Simulation summary

* OCH3-terminated α-cristobalite SiO2(101) (4.9 OCH3/nm²), surface C atom (bonded to 3 H, and to Cl of the adsorbate; 0.5 Å above the adsorbate-free surface's top heavy atom) beside reacted AlCl3 (split into AlCl2 (on O) and CH3Cl (with CH3 from the slab, with no bond to the surface)), surface concentration Γ = 0.61 nm⁻²: r2SCAN on r2SCAN+rVV10 geometries (remark: other products may be lower) ground-state partial charge on C from Bader analysis 0.09 e, q_Bader(C) with the core hole (hole charge included) -0.88 e